Q: What does TASK on r2SCAN geometries give for Zn2SnO4 (P4122) with Mo replacing 25% of the Sn atoms, i.e. 3.1×10²¹ Mo atoms per cm³ (periodic neutral impurities, r2SCAN lattice of the undoped host, spin-orbit coupling neglected) (remark: not checked against measurements)?
A: The mean energy of the majority-spin Mo d level in the conduction band relative to the VBM is 6.27 eV, the bottom edge of the Mo d level (majority spin) in the CB relative to the VBM is 5.39 eV, the E_top(majority-spin Mo d, CB) − E_VBM is 6.90 eV, the occupancy of the majority-spin Mo d-like state in the CB is 0.0 % and the localisation on the Mo atom of the majority-spin Mo d band in the conduction band is 45 %.